| crystal | symmetry | system | theory | strain energy per atom [meV/atom] | half-trace of the in-plane stress tensor (compression negative) [GPa] |
|---|---|---|---|---|---|
| Pt2NiCu3 | P-3m1 | -2% biaxial strain in the (0001) plane | EAM (force field) | 9.084 | -6.151 |